[rMS-RPBEl] AlInSrF6 (P312, #149): electron effective mass = 1.05 m_e